Simulation summary

Ta(NtBu)(NEt2)3 adsorbed on Mo(110), with half a layer of O in threefold hollows (2×1), adsorbed without dissociation, 0.55/nm² by rev-vdW-DF2 => length of the shortest adsorbate-to-surface Ta-O bond 2.30 Å
TaF5 adsorbed on Ir(111), with a quarter layer of O in fcc hollows (2×2), coverage 0.98 per nm², intact by vdW-DF2 (remark: a bond of the surface opens) => length of the shortest adsorbate-to-surface Ta-O bond 1.92 Å